When a Cuᵢ center in baddeleyite-type HfO₂ (charge 0, spin 1/2, about C1 symmetry, nucleus: O with 4 Hf at 2.09 to 2.30 Å and 1 Cu at 2.20 Å, 2.2 Å from the atom with the most spin) is calculated with r2SCAN on HSE06 geometries (remark: this charge is never the stable one), the quadrupole coupling eQVzz/h of ¹⁷O is 1.31 MHz and the net spin on the atom (in its Voronoi cell) is 0.077 electrons. When a Cᵢ center in alpha-quartz SiO₂ (charge -1, spin 1/2, about C1 symmetry, nucleus: O with 1 C at 1.33 Å and 1 Si at 1.84 Å, part of the defect, 1.33 Å from the atom with the most spin) is calculated with HSE06 (remark: the sign means little, as η is near 1), the quadrupole coupling eQVzz/h of ¹⁷O is -9.40 MHz and the field-gradient asymmetry η is 0.97.